Calculations on a Ga atom (bonded to 4 O; 2.46 Å from the defect) at interstitial H (charge -1; as a hydroxyl; nearest metals Zn at 2.2 Å, Ga at 2.5 Å, Zn at 2.5 Å, Zn at 2.7 Å and Ga at 3.0 Å) in a-GaZnO (Ga:Zn = 1:1) with HSE06 on r2SCAN geometries (remark: such values missed their lab check; a learned potential made the glass; metals trap two of the electrons) yield a quadrupole coupling C_Q of ⁷¹Ga of 15.3 MHz.
Calculations on a Ga atom (bonded to 4 O at 1.83 to 1.87 Å) in amorphous Ga-Zn oxide (Ga:Zn = 1:2) (defect-free, quenched sample 7) with LAK on r2SCAN geometries (remark: such values missed their lab check; a learned potential made the glass) yield a quadrupole coupling C_Q of ⁷¹Ga of -7.2 MHz.
Calculations on a Ga atom (bonded to 5 O at 1.89 to 2.01 Å) in amorphous mixed oxide of indium, gallium and zinc in the atomic proportions 2:3:1 (pristine, quenched model 6) with LAK on r2SCAN geometries (remark: such values missed their lab check; a learned potential made the glass) yield a quadrupole coupling C_Q of ⁷¹Ga of -6.0 MHz.
Calculations on a Ga atom (bonded to 4 O; 3.61 Å from the defect) at an O vacancy with one H 3.4 Å away (charge +1; as H on metal; the missing O was bonded to 2 Ga and 1 Zn; the metals nearest to the vacant site are Ga at 1.7 Å, Ga at 2.0 Å, Zn at 2.1 Å, Ga at 3.3 Å and Zn at 3.4 Å) in amorphous Ga-Zn oxide (Ga:Zn = 2:1) with HSE06 on r2SCAN geometries (remark: such values missed their lab check; a learned potential made the glass; the sign means little, as η is near 1) yield a quadrupole coupling C_Q of ⁷¹Ga of 9.9 MHz.
Calculations on a Ga atom (neighbours O at 1.88, 1.99, 2.03 and 2.06 Å; H at 1.58 Å; nearest metal Zn at 2.92 Å; 1.58 Å from the defect) at an O vacancy holding one H (charge +1; as H on metal; the missing O was bonded to 1 In and 2 Ga; nearest metals Ga at 1.9 Å, Ga at 2.2 Å, In at 2.8 Å, In at 3.4 Å and In at 3.5 Å) in amorphous In-Ga-Zn oxide (In:Ga:Zn = 3:1:1) with HSE06 on r2SCAN geometries (remark: such values missed their lab check; a learned potential made the glass) yield a quadrupole coupling C_Q of ⁷¹Ga of -33.0 MHz and a field-gradient asymmetry η of 0.41.
With LAK on r2SCAN geometries, we obtain for a Ga atom (bonded to 4 O at 1.81 to 1.87 Å) (the lower in coupling of 2 such) in amorphous mixed oxide of indium, gallium and zinc in the atomic proportions 1:2:1 (pristine, quenched model 6) (remark: such values missed their lab check; a learned potential made the glass) a quadrupole coupling C_Q of ⁷¹Ga of 10.6 MHz.
Calculations on a Ga atom (bonded to 4 O; 3.49 Å from the defect) at interstitial H (charge -1; as H on metal; nearest metals Ga at 1.5 Å, Ga at 2.6 Å, Ga at 3.4 Å, Ga at 3.4 Å and Ga at 3.5 Å) in amorphous Ga2O3 with LAK on r2SCAN geometries (remark: such values missed their lab check; a learned potential made the glass; usually not the lowest form at this charge) yield a quadrupole coupling C_Q of ⁷¹Ga of -22.1 MHz.
Calculations on a Ga atom (neighbours O at 1.87, 1.92, 1.98 and 2.13 Å; H at 1.63 Å; nearest metal Ga at 3.11 Å; 1.63 Å from the defect) at interstitial H (charge -1; as H on metal; nearest metals Ga at 1.6 Å, Ga at 2.0 Å, Ga at 2.9 Å, Ga at 3.0 Å and In at 3.1 Å) in a-InGaO (In:Ga = 1:2) with r2SCAN (remark: such values missed their lab check; a learned potential made the glass; usually not the lowest form at this charge; the sign means little, as η is near 1) yield a quadrupole coupling C_Q of ⁷¹Ga of -14.1 MHz and a field-gradient asymmetry η of 0.90.
With HSE06 on r2SCAN geometries, we obtain for a Ga atom (bonded to 5 O; 3.04 Å from the defect) at an O vacancy with one H 2.1 Å away (charge -1; as H on metal; the missing O was bonded to 2 In and 1 Ga; the metals nearest to the vacant site are Ga at 1.6 Å, In at 2.0 Å, In at 2.2 Å, In at 3.7 Å and Ga at 3.7 Å) in a-InGaO (In:Ga = 1:1) (remark: such values missed their lab check; a learned potential made the glass; it may ionize in a larger cell; metals trap two of the electrons, and in HSE06 such forms are almost never as stable as charge +1; the sign means little, as η is near 1) a quadrupole coupling C_Q of ⁷¹Ga of 10.0 MHz.
With LAK on r2SCAN geometries, we obtain for a Ga atom (with a share of the trapped electrons; neighbours O at 1.87, 1.94, 1.95 and 2.03 Å; nearest metal Ga at 2.47 Å; 4.9 Å from the defect) at interstitial H (charge -1; as a hydroxyl; nearest metals Ga at 2.3 Å, Zn at 2.4 Å, Ga at 2.6 Å, Ga at 3.1 Å and Zn at 3.2 Å) in a-GaZnO (Ga:Zn = 5:1) (remark: such values missed their lab check; a learned potential made the glass; metals trap two of the electrons; the sign means little, as η is near 1) a quadrupole coupling C_Q of ⁷¹Ga of 19.1 MHz and a field-gradient asymmetry η of 0.88.
With LAK on r2SCAN geometries, we obtain for a Ga atom (bonded to 5 O at 1.83 to 2.15 Å) in amorphous In-Ga-Zn oxide (In:Ga:Zn = 4:1:1) (defect-free, quenched sample 6) (remark: such values missed their lab check; a learned potential made the glass) a quadrupole coupling C_Q of ⁷¹Ga of -7.5 MHz.
With LAK on r2SCAN geometries, we obtain for a Ga atom (bonded to 6 O; 3.27 Å from the defect) at an O vacancy holding two H (charge 0; as two H on metals; the missing O was bonded to 1 In and 2 Ga; nearest metals Ga at 2.0 Å, In at 2.0 Å, Ga at 2.4 Å, Ga at 3.0 Å and Ga at 3.2 Å) in a-InGaO (In:Ga = 1:5) (remark: such values missed their lab check; a learned potential made the glass) a quadrupole coupling C_Q of ⁷¹Ga of -17.8 MHz.
Calculations on a Ga atom (bonded to 4 O at 1.82 to 1.86 Å) in amorphous mixed oxide of indium, gallium and zinc in the atomic proportions 3:2:1 (pristine, quenched model 4) with r2SCAN with semicore states (remark: such values missed their lab check; a learned potential made the glass) yield a quadrupole coupling C_Q of ⁷¹Ga of -17.6 MHz.
With LAK on r2SCAN geometries, we obtain for a Ga atom (bonded to 4 O; 3.80 Å from the defect) at an O vacancy (charge 0; the missing O was bonded to 1 Ga and 3 Zn; nearest metals Ga at 1.6 Å, Zn at 1.7 Å, Zn at 2.6 Å, Zn at 2.8 Å and Ga at 3.2 Å) in a-GaZnO (Ga:Zn = 1:5) (remark: such values missed their lab check; a learned potential made the glass) a quadrupole coupling C_Q of ⁷¹Ga of -8.6 MHz.
With LAK on r2SCAN geometries, we obtain for a Ga atom (bonded to 5 O at 1.88 to 2.05 Å) in amorphous In-Ga oxide (In:Ga = 3:1) (defect-free, quenched sample 6) (remark: such values missed their lab check; a learned potential made the glass; the sign means little, as η is near 1) a quadrupole coupling C_Q of ⁷¹Ga of -19.9 MHz.
With r2SCAN, we obtain for a Ga atom (bonded to 4 O; 3.18 Å from the defect) at an O vacancy (charge 0; the missing O was bonded to 2 Ga and 1 Zn; nearest metals Zn at 1.3 Å, Ga at 1.5 Å, Ga at 2.9 Å, Ga at 3.2 Å and Ga at 3.3 Å) in amorphous mixed oxide of indium, gallium and zinc in the atomic proportions 1:4:1 (remark: such values missed their lab check; a learned potential made the glass) a quadrupole coupling C_Q of ⁷¹Ga of 11.0 MHz and a field-gradient asymmetry η of 0.82.